Simulation summary

r2SCAN meta-GGA gives KSb3O4Cl2 in Amm2, no. 38 a m_h* along b of 0.97 m0, a c-axis hole mass m_h,c of 2.1 m0 and a m_h* along a of 4.4 m0. r2SCAN meta-GGA gives Au(BF4)F in P4/n, no. 85 a basal-plane hole effective mass of 38 m0 and a c-axis hole mass m_h,c of 0.26 m0. r2SCAN+rVV10 gives C10H8Cu2N8 in P2_1/c, no. 14 an effective hole mass along a direction tilted 6° from the c axis of 4.9 m0, a m_h* along b of 11 m0 and a m_h* (6° from a*) of 50 m0. r2SCAN+rVV10 gives PdC4N2H6Br2 in P2_1/c, no. 14 a m_h* along b of 10 m0 and a hole eff. mass (16° from [10−1]) of 14 m0. r2SCAN+rVV10 gives C11H15NO2 in P2_1, no. 4 a hole eff. mass (3° from [101]) of 4.6 m0, a m_h* along b of 6.1 m0 and a m* of holes at 22° from the a-axis of 22 m0. r2SCAN meta-GGA predicts that ZnTeO4 in P2/c, no. 13 has a hole mass 7° off the ab-plane normal of 1.6 m0, a m* of holes at 7° from the a-axis of 2.7 m0 and a m_h* along b of 4.2 m0. r2SCAN+rVV10 gives K4BaBr6 in Cmcm, no. 63 a c-axis hole mass m_h,c of 1.2 m0, a m_h* along b of 6.8 m0 and a m_h* along a of 7.5 m0. r2SCAN+rVV10 gives C6H12N5NaO5 in P-1, no. 2 a m_h* along b of 4.2 m0. r2SCAN+U gives MgGa2VO6 in P1, no. 1 a hole eff. mass (24° from [1−11]) of 4.2 m0, a hole eff. mass (10° from [011]) of 7.4 m0 and a hole eff. mass (4° from [11−1]) of 27 m0. r2SCAN meta-GGA predicts that Sc2Te2S2O13 in P-1 has an effective hole mass along a direction tilted 31° from the c axis of 5.7 m0, a m* of holes at 36° from the a-axis of 9.9 m0 and a hole effective mass at 17° from the normal to the ac plane of 20 m0. r2SCAN meta-GGA predicts that SrLaAuS3 in Cmcm, no. 63 has a m_h* along a of 0.80 m0, a c-axis hole mass m_h,c of 1.4 m0 and a m_h* along b of 2.6 m0. r2SCAN meta-GGA predicts that SrNb8O14 in Pbam, no. 55 has a m_h* along b of 2.7 m0, a m_h* along a of 6.1 m0 and a c-axis hole mass m_h,c of 6.6 m0.